* V_O + H near the Al2O3/GaN(0001) interface, 4.8 Å into amorphous Al2O3 from interface 1 (Ga face, (0001), of GaN): r2SCAN (remark: one site in one model; one charge is only metastable; the glass itself may hold the carrier; includes a wider rearrangement of the stack; the same calculation in HSE06 missed its lab check) energy of the +1/-1 transition level relative to the valence-band edge of GaN 2.95 eV, energy of the 0/-1 transition level relative to the valence-band edge of GaN 2.59 eV
* F_N near the interface of the Si3N4-capped polar faces of GaN, interface 1 (Si3N4 on Ga-polar GaN(0001)), 3.2 Å into the GaN: TASK (remark: one site in one model; a metastable level in HSE06; the same calculation in HSE06 missed its lab check) energy of the +2/+1 transition level relative to the valence-band edge of GaN 2.42 eV, energy of the +1/0 transition level relative to the valence-band edge of GaN 2.05 eV